DFT results

SevenNet-l3i5 (machine-learned potential) predicts that Ge3PO4F3 (P1) has a K0 of 10 GPa.

DFT-PBEsol predicts that Cs3K2AgSb2 (R-3m) has a K0 of 15 GPa.

PET-OMAD-S (machine-learned potential) predicts that LiSrP (Pnma) has a K0 of 42 GPa.

PET-OMat-S (machine-learned potential) predicts that Co2Pt2Ni4SiGe3 (I4mm) has a K0 of 180 GPa.

DFT-r2SCAN gives Hg6TeSSe4 (Cm) a K0 of 49 GPa.

DFT-r2SCAN predicts that Sc2IrNiPt2 (C2/m) has a K0 of 197 GPa.

EAM (force field) gives CoPtCu12 (R-3) (remark: not the ground state) a K0 of 114 GPa.

DFT-PBEsol predicts that RbCaCO3F (P-6m2) has a K0 of 56 GPa.

rigid-ion Morse (force field) gives Sr6TiO8 (Fm-3m) a K0 of 74 GPa.

DFT-HSE06 gives ordered Sn0.25Ge0.5Si0.25Se1.75S0.25 (P1) a K0 of 18 GPa.

DFT-r2SCAN predicts that TaV2N3 (R32) has a K0 of 351 GPa.

SevenNet-l3i5 (machine-learned potential) predicts that Ti5Ru6Sb (Immm) has a K0 of 242 GPa.

EAM (force field) gives FeCoPd2 (I4/mmm) a K0 of 186 GPa.

PET-OMat-S (machine-learned potential) predicts that Hf5PtZn4 (P4/mmm) has a K0 of 122 GPa.

DFT-PBEsol gives Ga2Al4P3Sb3 (P-4m2) a K0 of 67 GPa.

MACE-MPA-0 (machine-learned potential) predicts that Co2Ag2Cu3 (C2/m) has a K0 of 115 GPa.